Calculated properties

PBEsol on HSE06 geometries run on diamond cubic Si (space group Fd-3m), Se on Si's site next to Zn on Si's site, charge +1, spin 1/2, about Cs symmetry, nucleus: Se with 3 Si at 2.44 to 2.45 Å and 1 Zn at 2.62 Å, part of the defect, 3.99 Å from the atom with the most spin (remark: probably depends on the cell's size; the isotropic part lacks core polarization; in a test radical the isotropic part was over 25% off the all-electron value) finished: isotropic ⁷⁷Se hyperfine coupling a = -6.27 MHz, axial ⁷⁷Se hyperfine coupling b (A∥ = a + 2b) = 3.28 MHz
HSE06 run on monoclinic ZrO2 (space group P21/c), Se on O's site, charge +1, spin 1/2, on the O site with 3 Zr at a mean 2.09 Å, about C1 symmetry, nucleus: Se with 2 O at 2.42 to 2.58 Å and 4 Zr at 2.52 to 2.95 Å, part of the defect and with the most spin (remark: this charge is never the stable one; the isotropic part lacks core polarization; in a test radical the isotropic part was over 25% off the all-electron value) finished: isotropic ⁷⁷Se hyperfine coupling a = 17.8 MHz, axial ⁷⁷Se hyperfine coupling b (A∥ = a + 2b) = 318 MHz